r2SCAN+rVV10 with HSE06 band edges predicts that S-site P ($\mathrm{P_{S}}$) in TiS$_3$ (P2$_1$/m) (site 2e at 0.03 0.25 0.82) has a N$_{unpaired}$ (q = +3) of 0.00, a N$_{unpaired}$ (q = +1) of 0.00, a N$_{unpaired}$ (q = 0) of 1 and a N$_{unpaired}$ (q = -1) of 0.00.